Simulation summary

amorphous indium zinc oxide (In:Zn = 1:3) with self-trapped holes forming a peroxide defect of charge +2, on atoms within a few Å of an O site at the top of the valence band, originally bonded to Zn at 1.96 Å, Zn at 2.03 Å, In at 2.17 Å, In at 2.18 Å
functional: HSE06
remark: a learned potential made the glass; not checked against measurements, and a related check on crystals missed; a single hole may be bound too weakly; one site in one model; a lower form of another sort isn't counted
correlation energy U: -0.81 eV

amorphous InGaZnO4 of low density (5.53 g/cm³), O atom (bonded to 1 In and 2 Ga; 2.78 Å from the defect) at an O vacancy (charge 0; the missing O was bonded to 1 In, 2 Ga and 1 Zn; nearest metals Ga at 1.7 Å, Zn at 1.8 Å, In at 2.4 Å, Ga at 2.5 Å and Ga at 3.4 Å)
functional: r2SCAN
remark: not checked against measurements; a learned potential made the glass; with the core hole its sign may differ
initial-state O 1s core-level binding energy shift relative to the O average in the defect-free film: 0.07 eV
O 1s BE shift (initial state only, same atom, defective minus pristine): -0.18 eV

(001)Si/SiO2 structure (model no. 4), O atom (bonded to 1 Si at 1.53 Å; 0.0 Å from the defect's centre; 7.5 Å into the amorphous SiO2 from the interface) at an O dangling bond (backed by one Si) (charge -1; 7.5 Å into the amorphous SiO2 from the interface) in a stack
functional: r2SCAN ΔSCF on HSE06 geometries
remark: atoms' shifts narrowly missed their lab check; one small model of the interface
ΔEB(O 1s) relative to the same atom in the defect-free system: -5.43 eV

originally bare (0001) face of alpha-Al2O3 with 5.1 oxygen atoms removed per square nanometer and 2 Cl put in place of each, reaction O(surface) + 2 HCl(g) → 2 Cl(surface) + H2O(g), 1.37 nm² supercell
functional: RPBE//r2SCAN+rVV10
remark: not checked against measurements; a rebuilt layer, which a real surface needn't reach
mean reaction energy between zero coverage and this coverage: -0.70 eV
incremental reaction energy, averaged from 2.9 per nm² up to this coverage: 0.25 eV

wurtzite ZnO(0001), hydroxylated at 5.6 bridging OH per nm², with F substituted for 1.8 OH per nm², 1.08 nm² supercell
functional: r2SCAN+rVV10
remark: the polar slab has an unscreened field
mean Bader charge of added F bonded to 3 Zn: -0.80 e
mean F-Zn bond distance for added F coordinated to 3 Zn: 2.189 Å

gas-phase reaction WFCl⁻ → WF⁻ + Cl
functional: ωB97M-V//ωB97X-D3(BJ)
remark: not checked against measurements; a ground state's spin is unsure
dissociation energy (T = 0 K): 5.25 eV

stack of α-In2Se3 (fourfold side down), α-In2Se3 (fourfold side down) and α-In2Se3 (fourfold side up) (bottom to top) in AbBcA CbBaC AcBbA stacking, sites labeled bottom to top, uppercase for anions and lowercase for cations
functional: rev-vdW-DF2 with spin-orbit coupling
remark: not checked against measurements; rough, as the gap is nearly or fully closed
VBM vs. upper vacuum level (at 0.35 of Γ→M): -5.199 eV
layer 1 character of the valence-band maximum (bottom layer = 1): 0.00 %
layer 2 character of the valence-band maximum (bottom layer = 1): 71 %
layer 3 character of the valence-band maximum (bottom layer = 1): 29 %
conduction band edge Ec at 0.04 of the Γ–K distance from the zone center, relative to the vacuum level on the upper side: -5.201 eV
CBM weight on layer 1 from the bottom: 4 %

gas-phase reaction of CpNi(η³-C3H5) with Si2H6 to give CpNiH and CH2CHCH2SiH2SiH3
functional: transition-state theory with Eckart tunneling on PBE0-D3(BJ)//ωB97X-D3(BJ)
remark: not checked against measurements; part of the path wasn't followed, so the barrier may be higher; needs a change of spin, so may be far slower
log10 of the HPL rate coefficient (cm³ molecule⁻¹ s⁻¹) on the singlet PES at 100 °C: -27.0
log10 of the HPL rate coefficient (cm³ molecule⁻¹ s⁻¹) on the singlet PES at 200 °C: -24.3
log10 of the HPL rate coefficient (cm³ molecule⁻¹ s⁻¹) on the singlet PES at 300 °C: -22.5
log10 of the HPL rate coefficient (cm³ molecule⁻¹ s⁻¹) on the singlet PES at 400 °C: -21.3

Al:HfO2 (polar Pca2_1, 12.5% cation substitution, dopants clustered on adjacent sites, compensating vacancies on 3.12% of O sites), unstressed Hf28Al4O62 supercell, single-domain, long axis labelled 1, positive 3 along the polarization relative to the fluorite parent phase
functional: LDA
remark: not checked against measurements
piezoelectric tensor component d33: -3.3 pm/V
piezoelectric tensor component d31: -2.3 pm/V
piezoelectric tensor component d32: -1.1 pm/V
piezoelectric tensor component d15: -3.0 pm/V
piezoelectric tensor component d24: 5.3 pm/V
d33,f of a substrate-clamped film along the c axis: -4.31 pm/V

gas-phase dissociative ionization e⁻ + NbEtCl4 → NbCl4 + C2H5⁺ + 2 e⁻
functional: r2SCAN-D4//ωB97X-D3(BJ)
remark: not checked against measurements
reaction threshold energy from thermochemistry at 0 K: 9.80 eV

the reaction Ru(EtCp)2* → Ru(EtCp)* + (EtCp)* on Ru(0001) precovered with 5.0 O per nm², 1.59 nm² cell
functional: harmonic transition-state theory on optB88-vdW//rev-vdW-DF2
remark: the same calculation in rev-vdW-DF2 missed its lab check on clean surfaces' barriers; a lower path, on which other bonds change too, may exist; the path may rise further; only an estimate, as no saddle converged; may be too fast, as any rise to the separated fragments isn't counted
log10(kf/s⁻¹) at 200 °C: -4.7
log10(kf/s⁻¹) at 300 °C: -1.6
log10(kf/s⁻¹) at 400 °C: 0.6

Ir substituting for Al at the Σ5 (310)[001] symmetric tilt grain boundary in IrAl with the CsCl structure, antisite areal density 1/0.85 nm⁻²
functional: PBEsol
remark: not checked against measurements
Rice-Wang change in cleavage energy per antisite atom, negative when the antisite atom embrittles, with the atom at its minimum-energy site on either fracture surface: 1.32 eV

Si (space group Fd-3m), intrinsic stacking fault (ISF) on (111), n-type, carrier concentration 10×10²⁰ cm⁻³
functional: PBEsol on r2SCAN geometries
remark: not checked against measurements
fault energy per unit area: 44.6 mJ/m²

Lu/Ta co-substituted Pca2₁ HfO2 (Lu on 12.5% of cation sites, Ta on 12.5% of cation sites), stress-free, single Hf24Lu4Ta4O64 special quasirandom structure, lowest-barrier path found without constraints for polarization reversal in 32 formula units
functional: HSE06 on r2SCAN+rVV10 geometries
remark: not checked against measurements
ferroelectric switching barrier: 59.8 meV per formula unit

interstitial C in a stack of monoclinic HfO2(001) between Ti3AlC(001) electrodes, in the electrode's outer plane at interface 1, 7.5×10¹³ per cm²
functional: HSE06
remark: one site in one model; run without spin; only its sign was checked against measurements
electron barrier shift (positive for an increase in effective work function): 0.02 eV

gas-phase dissociative electron attachment e⁻ + SnCl2(NMe2) → SnCl(NMe2)⁻ + Cl
functional: B2GP-PLYP-D3(BJ)//ωB97X-D3(BJ)
remark: not checked against measurements
reaction threshold energy from thermochemistry at 0 K: 1.31 eV